First-principles data

## monoclinic GeH3SBr3 (space group Pc, no. 7)
r2SCAN+rVV10 shifted to the HSE06 gap results
refractive index at 589 nm (along b): 2.39
refractive index at 589 nm (at 13° from c): 2.52
refractive index at 589 nm (at 14° from a): 2.69

## HfTi5In2 (space group I4/mmm)
r²SCAN results
field gradient Vzz (Hf): 23.7 ×10²¹ V/m²
field gradient's asymmetry (Hf): 0.00
quadrupole coupling size (Hf): 1931 MHz
highest NQR line (Hf): 414 MHz
field gradient Vzz (In): -8.16 ×10²¹ V/m²
field gradient's asymmetry (In): 0.00

## cubic La12Ni6Zn (space group Im-3, no. 204)
r²SCAN results
unscreened plasma energy of free electrons: 2.20 eV
lowest plasmon: 10.76 eV
plasmonic quality −ε1/ε2 at 633 nm: 0.46
sunlight absorbed by an opaque piece: 36 %
daylight through a 10 nm film: 27 %
mean interband ε2 from 800 to 2500 nm: 53

## monoclinic Na2SrCeS4 (space group P2/m, no. 10)
r2SCAN shifted to the HSE06 gap results
refractive index at long wavelengths: 2.24
electronic permittivity: 5.02
refractive index at 589 nm: 2.47
birefringence at long wavelengths: 0.204
birefringence at 589 nm: 0.305
onset of direct absorption at 1 per μm: 2.39 eV

## Sr2Ag3Ga5 (space group Ibam)
r²SCAN results
nearest neighbours (Ga–Ga): 2.60 Å
nearest neighbours (Ag–Ga): 2.61 Å
nearest neighbours (Sr–Ga): 3.35 Å

## trigonal SrSc2S3 (space group P-3m1, no. 164)
r²SCAN results
permittivity at 633 nm (ε1): -4.0
permittivity at 633 nm (ε2): 2.3

## monoclinic Nb2PtSe2S4 (space group C2/m, no. 12)
r2SCAN+rVV10 results
mean Bader basin volume (Pt): 19.0 Å³
mean Bader basin volume (Nb): 12.1 Å³
mean Bader basin volume (Se): 25.2 Å³
mean Bader basin volume (S): 22.3 Å³

## RhPd2Zn3Ga3 (space group P-62m)
r²SCAN results
plasma frequency: 5.67 eV
rms Fermi velocity: 6.13 ×10⁵ m/s
resistivity times mean free path: 11.4 ×10⁻¹⁶ Ω m²
lowest plasma frequency: 4.84 eV
highest plasma frequency: 6.05 eV
resistivity times mean free path along best axis: 11.2 ×10⁻¹⁶ Ω m²

## UNpNiOs (space group F-43m)
r²SCAN results
net moment: 0.0 μB per atom

## Y2Bi2O7 (space group Cm)
r²SCAN results
hole mass (at 20° from [101]): 2.6 m_e
hole mass (along b): 3.2 m_e
hole mass (along [10−1]): 4.7 m_e

## RaIn2F8 (space group C2/m)
r2SCAN shifted to the HSE06 gap results
refractive index at long wavelengths: 1.59
electronic permittivity: 2.52
refractive index at 589 nm: 1.60
birefringence at long wavelengths: 0.014
birefringence at 589 nm: 0.015
Abbe number: 77

## trigonal LiPbNpCl6 (space group P-31c, no. 163)
r2SCAN+rVV10 shifted to the HSE06 gap results
onset of direct absorption at 1 per μm: 4.29 eV
calculated onset above band gap: 0.64 eV
onset of direct absorption at 10 per μm: 4.50 eV
direct absorption at 589 nm: 0.00 per μm
efficiency of an ideal solar cell 0.5 μm thick by direct absorption: 0.1 %